First-principles data

compound, symmetry, system, functional, result, experiment
Co2Ag3Al3, "P4/mmm, No. 123", pressure: 7.5 GPa, HSEsol, net magnetization 0.3 μB/atom, -
D022 VPt3, -, -, hybrid DFT (HSE06), single-crystal elastic constant C13 170.4 GPa; single-crystal elastic constant C33 326.6 GPa; single-crystal elastic constant C44 132.2 GPa; maximum spin magnetic moment on a single atom 1.910 μB; polycrystalline Poisson's ratio ν (Hill average) 0.286; aggregate compressional wave velocity V_P 4.580 km s⁻¹, "VPt3 (phase not stated): ordered moment = 1 μB (for V, 1.7 K, atomically ordered)"
Y3Ga3In2N8, "P2/m, No. 10", -, hybrid DFT (HSE06), calculated energy gap 2.2 eV, -
famatinite (Cu3SbS4), -, -, DFT-PBEsol, N(E) within ~0.2 eV of E_F 0.252 states/eV per atom, -